Ga₆N₃PSb₂ (Cm, #8) by DFT (PBEsol) => average DOS within approximately ±0.4 eV of the Fermi level 0.219 states/eV per atom, highest Γ-point phonon frequency of the simulation cell 655.1 cm^-1
Bi₂Se₆Sn₃ (P3̄1m, #162) by DFT (r2SCAN) => average DOS within approximately ±0.4 eV of the Fermi level 0.109 states/eV per atom, highest Γ-point phonon frequency of the simulation cell 153.9 cm^-1
Co₄Ga₆NiPt (I4/mmm, #139), 5 GPa by DFT (PBEsol) => average DOS within approximately ±0.4 eV of the Fermi level 0.423 states/eV per atom
GeNb₂Sc₂Sn (Imma, #74) by DFT (r2SCAN) => average DOS within approximately ±0.4 eV of the Fermi level 0.737 states/eV per atom, highest Γ-point phonon frequency of the simulation cell 260.9 cm^-1
CuLa₂ (Pnnm, #58) by BEEF-vdW => average DOS within approximately ±0.4 eV of the Fermi level 1.682 states/eV per atom
AlLa₃Tl₂Y₃Zn₃ (Imm2, #44) by DFT (PBEsol) => average DOS within approximately ±0.4 eV of the Fermi level 0.804 states/eV per atom
In₃MgSc₂ (P2/m, #10) by vdW-DF3-opt1 => average DOS within approximately ±0.4 eV of the Fermi level 0.634 states/eV per atom
TiNbCo10 (C2/m) by r2SCAN+rVV10 (remark: doubtful) => average DOS within approximately ±0.4 eV of the Fermi level 0.726 states/eV per atom, degree of spin polarisation around E_F -53.75 %, largest on-site spin moment 1.786 Bohr magnetons